First-principles data

- amorphous Zr2Al2O7 network, one H2 molecule, at one cell's lowest site, centred 2.08 Å from the nearest atom of the undisturbed glass, closest contact H to O 1.94 Å, at rest: r2SCAN+rVV10 (remark: a learned potential made the glass; for the intact gas, which may also react with the glass) highest harmonic vibrational wavenumber of the guest in the rigid glass 4040 cm⁻¹, 2nd highest guest harmonic frequency in the frozen-host approximation 1100 cm⁻¹, 3rd highest harmonic normal-mode frequency of the gas species with the glass network fixed 720 cm⁻¹, 4th highest harmonic frequency from the guest-only partial Hessian 660 cm⁻¹, 5th highest harmonic frequency from the guest-only partial Hessian 570 cm⁻¹, 6th highest harmonic frequency from the guest-only partial Hessian 530 cm⁻¹
- clean Ni(111), surface Ni atom (bonded to H and 9 Ni, and to N of the adsorbate; 0.2 Å above the adsorbate-free surface's top heavy atom) beside the adsorbed product of the step NH3 → NH2* + H* (NH3 dissociates at a bond to H), coverage 1.20 per nm²: RPBE ΔSCF on r2SCAN+rVV10 geometries (remark: its calibration, in a metal, may not carry over; the product may have lower forms; about the mean of a spin-split line) Ni 2p3/2 core-level binding energy (CLBE, Fermi-level reference, aligned to one measured peak) 852.22 eV